Computed values

r2SCAN gives the (100) facet of tetragonal MgGa$_{2}$SiP$_{4}$ (No. 82) a γ$_{surf}$ of 1.1 J/m².
r²SCAN+rVV10 gives trigonal BaMgO$_{2}$ (No. 152) a D$_{calc}$ of 4.79 g/cm³, a formation energy ΔE$_{cp}$ relative to the most competing phases of 68 meV/atom and an energy of cohesion of 5.30 eV per atom.
r2SCAN gives the (201) surface of K2TiO2(O2) (C2/c) a valence band maximum below the vacuum level of 4.6 eV.
r2SCAN gives the (103) surface of BeB2O4 (I-4) a γ$_{surf}$ of 1.4 J/m².
r2SCAN predicts that orthorhombic Ba$_{3}$Pd$_{2}$ (No. 58) has a volume per atom of 37 Å³/atom.
r2SCAN gives cubic perovskite BaCrO3 (Pm-3m) a volume per atom of 12 Å³/atom.
HSE06 predicts that tetragonal Mg$_{6}$Zn$_{5}$In$_{2}$Sb$_{2}$O$_{18}$F$_{2}$ (No. 82) has a theoretical VBM–CBM gap of 3.1 eV.
r²SCAN+U predicts that monoclinic Ni$_{5}$SiO$_{7}$ (No. 12) has a maximum local magnetic moment of 1.70 Bohr magnetons, a saturation magnetic polarisation J$_{s}$ of 0.00 T and an E(lowest non-FM order) − E(FM) of -85 meV per magnetic atom.
r²SCANh predicts that wurtzite-derived Mg2SbN3 (Cmc21) has a heat of formation of -0.5 eV per atom.
HSEsol gives hexagonal Na$_{2}$Li$_{2}$Mg$_{2}$Sn$_{6}$B$_{9}$N$_{9}$Se$_{16}$ (No. 187) a magnetization M of 0.0 μB per atom.
r2SCAN predicts that the (210) surface of BaPtGe (P213) has a workfunction of 3.1 eV.
r²SCAN+rVV10 predicts that As2Se3 (R3) has a magnetization M of 0.0 μB per atom.
HSE06, as a correction to r²SCAN+rVV10 predicts that the (010) surface of CuCl2 (Cmc21) has a HSE06-calculated ionization energy (IE) of 8.30 eV and a HSE06 electron affinity of the most stable surface of 5.74 eV.
r2SCAN predicts that tetragonal SrTh$_{2}$ON$_{2}$ (No. 139) has a bulk modulus B of 149 GPa.
r²SCAN+D4 predicts that rhombohedral Y$_{3}$Bi$_{2}$I$_{2}$ (No. 166) has a volume per atom of 35 Å³/atom.
r2SCAN predicts that monoclinic BaSrC$_{4}$ (No. 5) has a G of 12 GPa and a modulus of elasticity in tension of 33 GPa.
r2SCAN gives the (201) surface of Y2MgNSe2F (P-1) (remark: on (201), next to N and Y) a r2SCAN H$_{2}$(g) dissociative chemisorption barrier of 0.19 eV, a dissociation barrier of adsorbed H$_{2}$ (r2SCAN) of 0.35 eV, a transition-state energy E$_{TS}$ for dissociative adsorption of H$_{2}$ (r²SCAN) of 0.19 eV and a final-state energy for H$_{2}$ dissociation onto adjacent sites (r2SCAN) of -0.63 eV.
a learned potential, on a structure that the potential relaxed and DFT didn't gives hexagonal Ni$_{3}$GeTe$_{2}$ (No. 194) a V$_{MLIP}$ (MLIP-relaxed geometry, not DFT-relaxed) of 17.72 Å³/atom, a MLIP formation energy (MLIP-relaxed structure, no DFT relaxation) of -0.305 eV per atom and a machine-learned force field energy above the hull of competing phases (MLFF-optimised geometry, not optimised by DFT) of 17 meV/atom.
r²SCAN+rVV10 predicts that CaAl2Te4 (I422) has a D$_{calc}$ of 4.56 g/cm³, a formation energy ΔE$_{cp}$ relative to the most competing phases of 28 meV/atom and an energy of cohesion of 3.70 eV per atom.
r2SCAN gives tetragonal Sc$_{2}$AgZn (No. 123) a magnetization M of 0.0 μB per atom.
HSE06 predicts that ScBO3 (C2/c) has a magnetization M of 0.0 μB per atom.
r2SCAN gives the (311) facet of cubic Ca$_{2}$Ru$_{2}$O$_{7}$ (No. 227) (remark: may be polar) a γ$_{surf}$ of 1.5 J/m².
r2SCAN predicts that tetragonal CaHf$_{4}$O$_{9}$ (No. 82) has a D$_{calc}$ of 9.01 g/cm³, a formation energy ΔE$_{cp}$ relative to the most competing phases of 62 meV/atom and an energy of cohesion of 7.48 eV per atom.
r2SCAN gives monoclinic SiTeO$_{5}$ (No. 15) a heat of formation of -1.8 eV per atom.